r²SCAN+rVV10 gives Li2Pt(OH)6 (space group P-3) an average Bader volume per Li atom of 3.0 Å3, an average Bader volume per Pt atom of 12.5 Å3, an average Bader volume per O atom of 13.3 Å3 and an average Bader volume per H atom of 1.8 Å3.

DFT-r2SCAN predicts that In3La12Ca (space group P4/mmm) has an ω_p of 2.53 eV, a Fermi velocity v_F (rms) of 2.59 ×10⁵ m/s, a ρ_0λ product of 22.4 ×10⁻¹⁶ Ω m², a minimum plasma frequency of 1.87 eV, a largest principal plasma frequency of 2.80 eV and a ρλ along the most favorable axis of 18.9 ×10⁻¹⁶ Ω m².

r²SCAN+rVV10 gives Ba2SiSe2S2 (space group P21/m) a calculated minimum direct band gap of 2.92 eV.

DFT-r2SCAN gives Au2RhMg6 (space group P-3m1) a L* of 86, a redness (a*) of 0.00, a colour coordinate b* of -1 and a CIE 1976 a,b chroma of 1.

DFT-r2SCAN predicts that ThRhP (space group P63/mmc) has an average Bader volume per Th atom of 20.7 Å3, an average Bader volume per Rh atom of 19.4 Å3 and an average Bader volume per P atom of 19.0 Å3.

DFT-r2SCAN gives GaV6Ti (space group Amm2) an E_form of -0.10 eV per atom.

DFT-r2SCAN predicts that ZnAu3Ni (space group Cmcm) has a distance between the nearest gold and zinc atoms of 2.66 angstrom and a distance between the nearest nickel and gold atoms of 2.67 angstrom.

DFT-r2SCAN predicts that NiCo2Ti3 (space group P4/mmm) has an interband imaginary permittivity ε″ at 0.5 eV of 63, an interband imaginary permittivity ε″ at 0.75 eV of 40, an interband imaginary permittivity ε″ at 1 eV of 21, an interband imaginary permittivity ε″ at 1.25 eV of 15, an interband imaginary permittivity ε″ at 1.5 eV of 15 and an interband imaginary permittivity ε″ at 2 eV of 14.